Computed values

Compound & Symmetry & Functional & HSE06 ionization potential of the most stable surface [eV] & E$_{vac}$ − E$_C$ (HSE06) [eV] \\
\hline
(01-11) Ac$_2$O$_3$ surface & P-3m1, no. 164 & HSE06, as a correction to r²SCAN & 5.53 & 0.57 \\